Si(OEt)4 adsorbed on aminated monoclinic HfO2(001), with 3.8 bridging NH2 and 3.8 bridging OH per nm², coverage 0.95 per nm², intact by RPBE-D3//r2SCAN+rVV10 (remark: not checked against measurements; the surface is metastable, as it has a lower form) => energy of adsorption, negative when adsorption is favorable -1.03 eV